r2SCAN+rVV10 gives Na2LiHgCl5 (Cmc21) an average Bader charge of Na of 0.90 e, an average Bader charge of Li of 0.90 e, an average Bader charge of Hg of 0.94 e and an average Bader charge of Cl of -0.73 e.
r²SCAN gives Mn2C (No. 162) a real part of the relative permittivity at 633 nm of 0.23 and an Im(ε) at 633 nm of 19.
r2SCAN+U+rVV10 predicts that Sn2VBr6 (P21/c) has a fully spin-polarised energy range at the top of the valence band of 0.98 eV and a conduction band edge splitting ΔE_c between spin channels of 0.06 eV.
r2SCAN+rVV10 predicts that DyYS2Br2 (No. 25) has an electron effective mass m_e* along the a direction of 0.49 m_0, an electron m* (∥ c) of 0.92 m_0 and an electron effective mass along [010] of 1.9 m_0.
r2SCAN+rVV10 predicts that La5Bi4S (Immm) has a minimum La–S interatomic distance of 3.09 Å and a minimum La–Bi interatomic distance of 3.23 Å.
r2SCAN+rVV10 shifted to the HSE06 gap predicts that C8H3B2Br4MnO3 (No. 2) has a refractive index at 589 nm in a direction 41° from the b axis of 1.85, a n (λ = 589 nm, E at 21° to a) of 1.93 and a refractive index n for 589 nm light polarised at 14° to the c axis of 1.95.
r2SCAN+U gives In2UBr2Cl4 (No. 12) an average atomic basin volume of indium from Bader analysis of 34.1 Å3, an average atomic basin volume of uranium from Bader analysis of 19.4 Å3, an average atomic basin volume of bromine from Bader analysis of 40.5 Å3 and an average atomic basin volume of chlorine from Bader analysis of 32.7 Å3.
r²SCAN gives the 121Sb Mössbauer resonance in MnNi14Sb (No. 123) an isomer shift (IS) at the Sb site relative to InSb of 3.41 mm/s, an eQV_zz(Sb) of -1.00 mm/s, a main component V_zz of the EFG tensor at Sb of 2.28 ×10²¹ V/m² and an asymmetry parameter η of the Sb EFG tensor of 0.00.
r²SCAN gives HfTiB3 (No. 63) a magnitude of the Ti quadrupole coupling constant of 14.8 MHz and a highest nuclear quadrupole resonance frequency of titanium of 3.13 MHz.
r2SCAN+rVV10 gives C9H17NO3 (No. 4) a per-atom electron population of the occupied C(2p) states of 2.8, a normalized first moment of the occupied C 2p projected density of states about the VBM of -4.04 eV, a per-atom electron population of the occupied H(1s) states of 0.7, a normalized first moment of the occupied H 1s projected density of states about the VBM of -4.73 eV, a per-atom electron population of the occupied O(2p) states of 4.7 and a normalized first moment of the occupied O 2p projected density of states about the VBM of -3.06 eV.
r²SCAN gives PdTeSe2 (No. 13) an ε_2^inter(0.5 eV) of 72, an ε_2^inter(0.75 eV) of 46, an ε_2^inter(1 eV) of 38, an ε_2^inter(1.25 eV) of 31, an ε_2^inter(1.5 eV) of 28 and an ε_2^inter(2 eV) of 17.
HSE predicts that AcCoPaO5 (No. 15) has a calculated minimum direct energy gap of 4.11 eV and a calculated SOC-corrected band gap of 4.02 eV.
r²SCAN predicts that W5Mo4 (No. 139) has a formation energy from the elements of 0.01 eV per atom.
HSE predicts that BaAuPuS3 (No. 63) has a calculated bandgap of 1.76 eV.
r²SCAN predicts that LaNiGe3 (I4mm) has a small-sphere absorption in water over the 400–700 nm range of 12 μm²/μm³ and a small-sphere absorption in water over the 700–1350 nm range of 3.7 μm²/μm³.
r²SCAN gives ZrFe4Cu (No. 216) a total magnetic moment per atom of 1.49 μ_B/atom.
r²SCAN gives VCr5Si2 (No. 115) a Cr–Cr nearest-neighbor distance of 2.25 Å, a minimum V–Cr interatomic distance of 2.26 Å and a minimum Cr–Si interatomic distance of 2.52 Å.
r²SCAN gives V3W (No. 71) a reflectance at 450 nm of 53 %, a reflectance at 550 nm of 55 %, a reflectance at 633 nm of 57 % and a reflectance at 650 nm of 57 %.
r²SCAN predicts that Ca2La2N3 (C2/m) has a C11 of 152 GPa, a C12 of 46.4 GPa, a C13 of 33.2 GPa, a C22 of 162 GPa, a C23 of 38.2 GPa and a C33 of 129 GPa.
r2SCAN+rVV10 shifted to the HSE06 gap gives Tl6I5Br (No. 12) a calculated absorption onset energy minus bandgap of 0.09 eV, a direct optical absorption onset E_onset at 10 μm⁻¹ of 3.48 eV, an α_dir(589 nm) of 0.00 per μm and a photovoltaic efficiency limit of a 0.5 μm film from direct optical transitions of 8.7 %.
r²SCAN predicts that Ti3Mo (No. 225) has a magnetisation μ_0M of 0.47 T and a spin polarization ratio at the Fermi level of 18 %.
r²SCAN predicts that Fe2CoRh (No. 123) has an electronic density of states at the Fermi level N(E_F) of 0.65 per eV per atom.
r2SCAN+U predicts that Li4CuP6O18 (No. 1) has an average Bader charge of Li of 0.92 e, an average Bader charge of Cu of 1.35 e, an average Bader charge of P of 3.87 e and an average Bader charge of O of -1.57 e.
r2SCAN+U gives Cr2PaNpO8 (C2) a magnetisation μ_0M of 0.66 T.